Calculated properties

B diffusing outward at the Ru(10-11) surface, 1.5 B atoms/nm², from its most stable site 2.15 to 4.3 Å deep to that up to 2.15 Å deep by rev-vdW-DF2 (remark: not checked against measurements) => overall barrier (without zero-point energy) 1.64 eV, zero-point correction to the barrier -0.03 eV, rate prefactor (300 °C) 8.7e+12 s⁻¹
hydroxylated α-phase Al2O3(0001) at 5.1 terminal plus 5.1 bridging OH per nm², reaction O-H* + MgCp2 → O-Mg(C5H5)* + CpH (first ligand exchange), 1.37 nm² cell by rev-vdW-DF2//r2SCAN+rVV10 (remark: r2SCAN+rVV10 missed its lab check on barriers; other bonds change too; the path ends above the lowest product, and the step's own rise may be far lower) => overall barrier (largest rise from any state to a later one, desorption included) 0.69 eV
inward diffusion of N at the Mo(100) surface, the most weakly bound atom of an adsorbed layer of 5.0 N atoms/nm² (4 per cell), with the others left on the surface, from its most stable site up to 2.15 Å deep to that 2.15 to 4.3 Å deep by rev-vdW-DF2 (remark: not checked against measurements) => overall barrier (without zero-point energy) 1.74 eV, zero-point correction to the barrier -0.02 eV, rate prefactor (300 °C) 6.6e+12 s⁻¹
fluorinated (111) surface of cubic bixbyite In2O3, 3.4 F atoms/nm², ligand transfer F* + AlCl(CH3)2 → CH3* + AlFCl(CH3), which hands CH3 to a top In atom (originally bonded to 3 O and 3 F; already with 2 CH3 in place of as many F; already 2.7 Å from its original site), 1.78 nm² cell by rev-vdW-DF2//r2SCAN+rVV10 (remark: r2SCAN+rVV10 missed its lab check on barriers; other bonds change too; the barrier may be largely the molecule's release from another site; the reagent may bind far more strongly at the surface's O) => overall barrier (largest rise from any state to a later one, desorption included) 2.00 eV